TASK gives CaS2 (calcium disulfide) (Immm, #71) a me* of 0.35 m_e.
AM05 predicts that BaBeSbH (P3m1, #156) has a me* of 0.96 m_e.